- ferrite (Fe), (001) face, film 17.0 angstroms in thickness: r2SCAN magnetization M 2.73 μB per atom
- Ge2Si3 [#8], Mg_Si defect (next to 1 Ge and 3 Si), sublattice concentration 1/18: PET-MAD-S 1.6 (machine-learned potential) substitution energy E_sub 1.82 eV
- rock-salt CsCl(001) surface, film 10.4 angstroms in thickness: PBE (remark: doubtful: it includes the strain energy of another functional's geometry) specific surface energy 0.08 J/m^2
- SnCd2Se2Te(11-20) surface [#164], film 4.2 angstroms in thickness: PBEsol conduction band minimum below the vacuum level 4.04 eV
- monoclinic WO3 [P21/c], neutral O vacancy (site 6 of 6), 32-atom cell: TPSS computed gap between the highest occupied and lowest unoccupied levels 0.000 eV
- Al3InN4 [P-43m]: PET-OMat-S+D3(BJ) (machine-learned potential) volume per atom 11.6 A^3/atom
- MnP-type NiSi [Pnma], (010) surface, 8.5 Å film: PBE density of states N(E) averaged over approximately EF ± 0.2 eV 0.391 states/eV per atom
- Cd3SeTe2 [#44]: PET-MAD-S 1.6 (machine-learned potential) volume per atom 33.0 A^3/atom
- K2PtH4(100) surface [#139], film 11.4 angstroms in thickness: PBEsol conduction band minimum below the vacuum level 2.41 eV
- Al2PAs [Pmn21], (110) surface, 10.2 Å film: PBEsol computed minimum vertical band gap 1.697 eV
- WCrB8 [#12], C_B defect (site 2 of 4), with 6.25% carbon: PBE length of lattice vector a 7.434 Å, cell length b 2.928 Å, cell parameter along the c axis 7.419 Å, average bond length at the dopant site (4 nearest neighbors) 1.753 Å, relative change in volume per atom -0.741 %
- CaBe2Ge2 [P4/nmm]: PBE density of states N(E) averaged over approximately EF ± 0.2 eV 0.171 states/eV per atom
- As2S3 [P-1]: PBE+D2 (remark: doubtful: it includes the strain energy of another functional's geometry) E_f -0.14 eV per atom; vs lab value: As2S3 (orpiment, P21/c): formation enthalpy = -22.156 kcal/mol (298 K)
- CoCu2(001) surface [#139], film 22.0 angstroms in thickness: PBEsol mean nearest-neighbour (NN) spacing 2.449 Å, vertical distance between the film's topmost and bottommost nuclei 20.16 Å, minimum nearest-neighbour distance 2.449 Å
- MgZrTiO5 [#38], N_O defect (next to 2 Mg and 2 Ti), with 10% nitrogen: PBE0 (remark: doubtful) computed largest eigenvalue gap in the neighborhood of the Fermi level 2.784 eV
- SnGe2(10-11) surface [#164], 10.5 Å film with H-terminated surfaces: PBE distance between the slab's top and bottom atomic planes, not counting H 8.285 Å, closest contact distance among atoms other than hydrogen 2.496 Å